Computed values

NaIrSe2 (R3m) / PET-OMat-S (machine-learned potential) / bulk modulus: 55 GPa